crystal; space group; functional; net spin moment [μB/atom]
EuMg3Ge3 (europium magnesium germanide); Cmcm; r²SCAN; 0.0